## PdCu2Ge (space group #59)
DFT (r2SCAN) results
volume: 13.2 Å³ per atom

## AuMgCsTe2 (space group #119)
r2SCAN+rVV10 results
volume: 32.0 Å³ per atom

## ZnCaSb2 (space group #129)
r2SCAN+rVV10 results
volume: 25.3 Å³ per atom

## K2BrCl5 (space group #12)
r2SCAN+rVV10 results
volume: 28.6 Å³ per atom

## ZnAgTm (space group #62)
DFT (r2SCAN) results
volume: 19.9 Å³ per atom

## Pt6TiHf (space group #123)
DFT (r2SCAN) results
volume: 15.6 Å³ per atom

## Sb2PoTe2 (space group #166)
r2SCAN+rVV10 results
volume: 33.5 Å³ per atom

## TcAuZn2 (space group P4/mmm)
DFT (r2SCAN) results
volume: 14.8 Å³ per atom

## BaHf2Se4 (space group P2/m)
r2SCAN+rVV10 results
volume: 27.3 Å³ per atom

## ZrHg4Cl5 (space group #65)
r2SCAN+D4 results
volume: 30.1 Å³ per atom

## Li2BrCl (space group #166)
r2SCAN+D4 results
volume: 18.4 Å³ per atom

## Rb6OSe2 (space group #147)
r2SCAN+rVV10 results
volume: 32.3 Å³ per atom